Simulation summary

| crystal | symmetry | case | theory | remark | result |
|---|---|---|---|---|---|
| threefold-coordinated Si atom with one dangling bond and three Si neighbours, near the interface between Al2O3 and Si(001) | - | 0.5 Å into the Si from interface 2, the lower (001) face of Si against Al2O3, total charge 0, reaction: among the atoms of Si• + HCl, a step that breaks O-H | HSE06 | one path at one site in one model; a more direct path may be much lower; an end point may not be fully relaxed; more than one step, with one saddle converged; the path dips below its end; not checked against measurements | reverse reaction barrier 0.25 eV |
| beta-Si3N4 | P63/m | Si on N's site next to interstitial H, on the N site with 3 Si neighbours at a mean 1.74 Å, net spin 1 μB at charge +1 and 0 μB at charge 0 | DD-r2SCAN | one charge is never the lowest (negative U); such values missed their lab check | reorganization energy in charge state +1, from the optimized geometry of charge state 0 1.24 eV; SHR in charge state +1, from the geometry of charge state 0 25; 1D effective phonon energy ħΩ, charge +1, +1/0 CCD 45 meV; reorganization energy in charge state 0, from the optimized geometry of charge state +1 1.53 eV; SHR in charge state 0, from the geometry of charge state +1 30; 1D effective phonon energy ħΩ, charge 0, +1/0 CCD 47 meV |